Simulation summary

- CdZn3Si4As8 [P1]: a photovoltaic cell's simulation (drift-diffusion, with HSE06's gap and AMSET on r2SCAN's bands) PCE under a 638 nm laser 41.4 %, FF (laser, λ = 638 nm) 79 %, zero-bias spectral responsivity (SR) at a laser wavelength of 638 nm 461 mA/W, Voc (638 nm laser) 1.14 V
- HgBeSe2 [I-42d], light: 638, lifetime: 1, gap: HSE06, bands: semilocal: a photovoltaic cell's simulation (drift-diffusion, with HSE06's gap and AMSET on r2SCAN's bands) PCE under a 638 nm laser 41.7 %, Voc (638 nm laser) 1.38 V, zero-bias spectral responsivity (SR) at a laser wavelength of 638 nm 389 mA/W, FF (laser, λ = 638 nm) 78 %
- Sb2S3 [Pnma], light: 638, lifetime: 1, gap: HSE06, bands: semilocal: a photovoltaic cell's simulation (drift-diffusion, with HSE06's gap and AMSET on r2SCAN's bands) PCE under a 638 nm laser 48.2 %, Voc (638 nm laser) 1.17 V, zero-bias spectral responsivity (SR) at a laser wavelength of 638 nm 508 mA/W, FF (laser, λ = 638 nm) 82 %
- Sb2SeS2 [Pnma], light: 638, lifetime: 1, gap: HSE06, bands: semilocal: a photovoltaic cell's simulation (drift-diffusion, with HSE06's gap and AMSET on r2SCAN's bands) PCE under a 638 nm laser 37.8 %, Voc (638 nm laser) 0.91 V, zero-bias spectral responsivity (SR) at a laser wavelength of 638 nm 512 mA/W, FF (laser, λ = 638 nm) 81 %